Computed values

When low-density amorphous InGaZnO₄ (5.53 g/cm³) with one O atom replaced by Cl (at an O site originally bonded to Ga at 1.86 Å, Zn at 1.94 Å, In at 2.32 Å, In at 2.40 Å) is calculated with r2SCAN (remark: a learned potential made the glass; not checked against measurements; one site in one model; includes a lasting rearrangement of the glass; a lower form of another sort isn't counted), the Fermi level, counted upwards from the conduction band minimum, at which the ion takes two electrons and parts into a neutral O vacancy and a distant ion (charge +1) is 0.31 eV.